Computed values

Compound, Case, Functional, Remark, Result
a-La₂Si₂O₇, "reaction Si-O + NH3 → Si-NH2 + H-O of one molecule with one Si-O bond, at a 1.61 Å Si–O bond taken as representative, attacked Si coordinated to 4 O, leaving O to 1 Si and 2 La at angles of 95° and 139° to the bond, IS with the molecule adjacent", r²SCAN+rVV10, a learned potential made the glass; other bonds change too, leaving-group distance d(Si–O_lg) at the attacked Si 1.61 angstrom; internuclear distance r between the attacked silicon and the nitrogen of the attacking molecule 3.04 angstrom; interatomic distance between the reacting molecule's N and the migrating H 1.02 angstrom; distance between the leaving O and the transferred H 2.83 angstrom
borosilicate glass with a 4:15 molar ratio of boron to silicon (model composition Si₃₀B₈O₇₂), "reaction Si-O + HCl → Si-Cl + H-O of one molecule with one Si-O bond, at one 1.62 Å bond picked for a low transition state, with the attacked Si bonded to 4 O, and the leaving O to 1 B and 1 Si at an angle of 136° to the bond, at the transition state", r²SCAN+rVV10, the glass is a bond-switching model, leaving-group distance d(Si–O_lg) at the attacked Si 2.19 angstrom; internuclear distance r between the attacked silicon and the chlorine of the attacking molecule 2.17 angstrom; interatomic distance between the reacting molecule's Cl and the migrating H 2.14 angstrom; distance between the leaving O and the transferred H 0.98 angstrom
low-k organosilicate glass (SiCOH) with a 1:1 CH3:Si ratio (Si₂₂C₂₂O₃₃H₆₆ supercell), "reaction Si-O + H2S → Si-SH + H-O of one molecule with one Si-O bond, transition state of the attack on Si with 3 O and 1 C neighbours, at one 1.64 Å bond chosen for a low-lying TS, the departing O joined to 2 Si at 127° to the bond", r²SCAN+rVV10, the glass is a bond-switching model, leaving-group distance d(Si–O_lg) at the attacked Si 2.11 angstrom; internuclear distance r between the attacked silicon and the sulfur of the attacking molecule 2.35 angstrom; interatomic distance between the reacting molecule's S and the migrating H 2.11 angstrom; distance between the leaving O and the transferred H 0.99 angstrom